First-principles data

Crystal; Space group; Method; Result
Y5ZrIr6; Cmmm; r²SCAN; "first-neighbor distance r(Zr–Ir) 2.85 Å; first-neighbor distance r(Y–Ir) 2.89 Å"
YO(NO3); Pcca; r2SCAN+rVV10; "first-neighbor distance r(N–O) 1.19 Å; first-neighbor distance r(Y–O) 2.20 Å"
Nb3Au; Cmmm; r²SCAN; "nearest-neighbour spacing d(Au–Au) 2.79 Å; nearest-neighbour spacing d(Nb–Nb) 2.79 Å"
V2Ir9Pt; P4/mmm; r²SCAN; "first-neighbor distance r(V–Ir) 2.63 Å; nearest-neighbour spacing d(Ir–Ir) 2.67 Å; first-neighbor distance r(Ir–Pt) 2.71 Å"
KNa2AgBr4; Cmcm; r2SCAN+rVV10; "first-neighbor distance r(Ag–Br) 2.65 Å; first-neighbor distance r(Na–Br) 2.91 Å; first-neighbor distance r(K–Br) 3.24 Å"
CaCu3Ga2; P6/mmm; r²SCAN; "first-neighbor distance r(Cu–Ga) 2.51 Å; first-neighbor distance r(Ca–Ga) 3.04 Å"
CsCu3TiS4; P21/m; r²SCAN; "first-neighbor distance r(Ti–S) 2.22 Å; first-neighbor distance r(Cu–S) 2.28 Å; first-neighbor distance r(Cs–S) 3.60 Å"
Co5Ni4; I4/mmm; r²SCAN; "nearest-neighbour spacing d(Co–Co) 2.44 Å; nearest-neighbour spacing d(Ni–Ni) 2.45 Å; first-neighbor distance r(Co–Ni) 2.46 Å"
CaNi2Al; Pmmn; r²SCAN; "first-neighbor distance r(Ni–Al) 2.38 Å; first-neighbor distance r(Ca–Ni) 2.86 Å"
Ra3CaPb2O6; P-3m1; r²SCAN; "first-neighbor distance r(Pb–O) 2.15 Å; first-neighbor distance r(Ca–O) 2.33 Å; first-neighbor distance r(Ra–O) 2.86 Å"
Sc4PtGaO; Cmcm; r²SCAN; "first-neighbor distance r(Sc–O) 2.14 Å; first-neighbor distance r(Sc–Pt) 2.57 Å; first-neighbor distance r(Sc–Ga) 2.72 Å"
FrKTe; Pnma; r2SCAN+rVV10; "first-neighbor distance r(K–Te) 3.47 Å; first-neighbor distance r(Fr–Te) 3.90 Å"